Simulation summary

At the HSE level, an O_i-O_i pair in InGaZnO4 [P2/m] (with its cations ordered, net spin 0 μB at charge 0 and 1 μB at charge -1, in a metastable form at charge 0) (remark: a lower electronic state was found; it has rearranged away from the named sites; one charge is never the lowest (negative U); the pair isn't bound at some charges; one vibration describes it poorly; from an extrapolated curve; such values missed their lab check) shows a Huang–Rhys S of the final charge state -1 after a vertical transition at the geometry of charge state 0 of 120.

According to RPBE//rev-vdW-DF2, the transfer of (CH3)3CNH2 from adsorbed Ta((CH3)3CNH2)(NH) onto the N-terminated ε-TaN(10-11) surface to leave adsorbed Ta(NH) has a transition-state energy relative to the adsorbed reactant of 0.96 eV.